Task: estimate the DFT (r2SCAN) result for Cd1 Ge2 P4 Zn1 (I-4) (temp. 300 K).
Answer: a-axis lattice thermal conductivity of a single 100 nm grain 6.4 W/m·K, lattice contribution to the thermal conductivity along b within one grain of size 100 nm 6.4 W/m·K and c-axis lattice thermal conductivity of a single 100 nm grain 5.6 W/m·K

Task: estimate the DFT (r2SCAN) result for gamma-BaP2O6 (temp. 600 K).
Answer: a-axis lattice thermal conductivity of a single 100 nm grain 0.65 W/m·K, lattice contribution to the thermal conductivity along b within one grain of size 100 nm 1.1 W/m·K and c-axis lattice thermal conductivity of a single 100 nm grain 0.73 W/m·K

Q: What does DFT (r2SCAN) give for Ge1 Si1 (Pmma) (temp. 300 K)?
A: The a-axis lattice thermal conductivity of a single 100 nm grain is 26 W/m·K, the lattice contribution to the thermal conductivity along b within one grain of size 100 nm is 19 W/m·K and the c-axis lattice thermal conductivity of a single 100 nm grain is 15 W/m·K.

Task: estimate the DFT (r2SCAN) result for CaIn2P2 (P63/mmc) (at 600 K).
Answer: a-axis lattice thermal conductivity of a single 100 nm grain 2.1 W/m·K, lattice contribution to the thermal conductivity along b within one grain of size 100 nm 2.1 W/m·K and c-axis lattice thermal conductivity of a single 100 nm grain 1.5 W/m·K

Q: What does DFT (r2SCAN) give for Ag1 Ir1 O6 Te1 (P-31c) (temp. 600 K)?
A: The a-axis lattice thermal conductivity of a single 100 nm grain is 3.1 W/m·K, the lattice contribution to the thermal conductivity along b within one grain of size 100 nm is 3.1 W/m·K and the c-axis lattice thermal conductivity of a single 100 nm grain is 0.76 W/m·K.

Task: estimate the r2SCAN+U result for Cr1 In1 O6 Te1 (P-31c) (temp. 300 K).
Answer: a-axis lattice thermal conductivity of a single 100 nm grain 9.3 W/m·K, lattice contribution to the thermal conductivity along b within one grain of size 100 nm 9.3 W/m·K and c-axis lattice thermal conductivity of a single 100 nm grain 8.1 W/m·K

Task: estimate the DFT (r2SCAN) result for Ba1 O2 Pd1 (Cmcm) (temp. 600 K).
Answer: a-axis lattice thermal conductivity of a single 100 nm grain 1.5 W/m·K, lattice contribution to the thermal conductivity along b within one grain of size 100 nm 2.0 W/m·K and c-axis lattice thermal conductivity of a single 100 nm grain 4.8 W/m·K

Q: What does r2SCAN+rVV10 give for S1 Se1 Si1 (Ima2) (temp. 300 K)?
A: The a-axis lattice thermal conductivity of a single 100 nm grain is 9.5 W/m·K, the lattice contribution to the thermal conductivity along b within one grain of size 100 nm is 0.49 W/m·K and the c-axis lattice thermal conductivity of a single 100 nm grain is 0.56 W/m·K.

Q: What does DFT (r2SCAN) give for Cu1 Mg1 O6 Se2 (C2/m) (temp. 600 K)?
A: The a-axis lattice thermal conductivity of a single 100 nm grain is 2.1 W/m·K, the lattice contribution to the thermal conductivity along b within one grain of size 100 nm is 4.8 W/m·K and the c-axis lattice thermal conductivity of a single 100 nm grain is 3.0 W/m·K.

Task: estimate the DFT (r2SCAN) result for F4 Zr1 (P-1) (temp. 300 K).
Answer: a-axis lattice thermal conductivity of a single 100 nm grain 2.8 W/m·K, lattice contribution to the thermal conductivity along b within one grain of size 100 nm 3.0 W/m·K and c-axis lattice thermal conductivity of a single 100 nm grain 2.3 W/m·K

Q: What does r2SCAN+rVV10 give for Rb1 Sc5 Te8 (C2/m) (temp. 600 K)?
A: The a-axis lattice thermal conductivity of a single 100 nm grain is 0.43 W/m·K, the lattice contribution to the thermal conductivity along b within one grain of size 100 nm is 0.79 W/m·K and the c-axis lattice thermal conductivity of a single 100 nm grain is 0.37 W/m·K.

Task: estimate the DFT (r2SCAN) result for H2 K1 O3 P1 S1 (Cm) (temp. 300 K).
Answer: a-axis lattice thermal conductivity of a single 100 nm grain 1.2 W/m·K, lattice contribution to the thermal conductivity along b within one grain of size 100 nm 1.6 W/m·K and c-axis lattice thermal conductivity of a single 100 nm grain 0.84 W/m·K

Task: estimate the DFT (r2SCAN) result for melilite-type Ba2ZnGe2O7 (temp. 600 K).
Answer: a-axis lattice thermal conductivity of a single 100 nm grain 1.2 W/m·K, lattice contribution to the thermal conductivity along b within one grain of size 100 nm 1.2 W/m·K and c-axis lattice thermal conductivity of a single 100 nm grain 0.98 W/m·K

Task: estimate the DFT (r2SCAN) result for Li2ZrF6 (P-31m) (at 300 K).
Answer: a-axis lattice thermal conductivity of a single 100 nm grain 2.9 W/m·K, lattice contribution to the thermal conductivity along b within one grain of size 100 nm 2.9 W/m·K and c-axis lattice thermal conductivity of a single 100 nm grain 3.6 W/m·K

Task: estimate the r2SCAN+rVV10 result for As3 Ge1 In1 Zn1 (Cm) (temp. 300 K).
Answer: a-axis lattice thermal conductivity of a single 100 nm grain 5.2 W/m·K, lattice contribution to the thermal conductivity along b within one grain of size 100 nm 7.2 W/m·K and c-axis lattice thermal conductivity of a single 100 nm grain 5.0 W/m·K

Task: estimate the r2SCAN+rVV10 result for RbNdTe4 (P4/nbm) (at 300 K).
Answer: a-axis lattice thermal conductivity of a single 100 nm grain 1.2 W/m·K, lattice contribution to the thermal conductivity along b within one grain of size 100 nm 1.2 W/m·K and c-axis lattice thermal conductivity of a single 100 nm grain 0.46 W/m·K

Task: estimate the r2SCAN+U result for Mn1 O6 Ta1 W1 (P42nm) (temp. 300 K).
Answer: a-axis lattice thermal conductivity of a single 100 nm grain 4.8 W/m·K, lattice contribution to the thermal conductivity along b within one grain of size 100 nm 4.8 W/m·K and c-axis lattice thermal conductivity of a single 100 nm grain 3.5 W/m·K

Q: What does DFT (r2SCAN) give for Ca3Ir(CN)3 (P63/m) (at 300 K)?
A: The a-axis lattice thermal conductivity of a single 100 nm grain is 1.2 W/m·K, the lattice contribution to the thermal conductivity along b within one grain of size 100 nm is 1.2 W/m·K and the c-axis lattice thermal conductivity of a single 100 nm grain is 2.6 W/m·K.

Task: estimate the DFT (r2SCAN) result for Mn1 N5 Sr6 (P63/mcm) (temp. 600 K).
Answer: a-axis lattice thermal conductivity of a single 100 nm grain 1.2 W/m·K, lattice contribution to the thermal conductivity along b within one grain of size 100 nm 1.2 W/m·K and c-axis lattice thermal conductivity of a single 100 nm grain 1.3 W/m·K

Task: estimate the r2SCAN+U result for Mg1 Mn5 O8 (I-4m2) (temp. 600 K).
Answer: a-axis lattice thermal conductivity of a single 100 nm grain 6.0 W/m·K, lattice contribution to the thermal conductivity along b within one grain of size 100 nm 6.0 W/m·K and c-axis lattice thermal conductivity of a single 100 nm grain 2.9 W/m·K

Q: What does r2SCAN+rVV10 give for Ba2YSe3 (C2/m) (at 600 K) (remark: metallic, and in good metals electrons carry most of the heat; the lattice part leaves out scattering by electrons, so may be too high)?
A: The a-axis lattice thermal conductivity of a single 100 nm grain is 2.2 W/m·K, the lattice contribution to the thermal conductivity along b within one grain of size 100 nm is 2.0 W/m·K and the c-axis lattice thermal conductivity of a single 100 nm grain is 2.1 W/m·K.

Q: What does DFT (r2SCAN) give for Al1 Li1 Na2 P2 (Cmce) (temp. 300 K)?
A: The a-axis lattice thermal conductivity of a single 100 nm grain is 3.4 W/m·K, the lattice contribution to the thermal conductivity along b within one grain of size 100 nm is 1.8 W/m·K and the c-axis lattice thermal conductivity of a single 100 nm grain is 3.2 W/m·K.

Task: estimate the r2SCAN+rVV10 result for Rb1 S2 Sm1 (R-3m) (temp. 600 K).
Answer: a-axis lattice thermal conductivity of a single 100 nm grain 1.9 W/m·K, lattice contribution to the thermal conductivity along b within one grain of size 100 nm 1.9 W/m·K and c-axis lattice thermal conductivity of a single 100 nm grain 1.0 W/m·K

Task: estimate the r2SCAN+U result for Y2Be2FeSi2O10 (P21/c) (at 600 K).
Answer: a-axis lattice thermal conductivity of a single 100 nm grain 2.8 W/m·K, lattice contribution to the thermal conductivity along b within one grain of size 100 nm 2.9 W/m·K and c-axis lattice thermal conductivity of a single 100 nm grain 3.3 W/m·K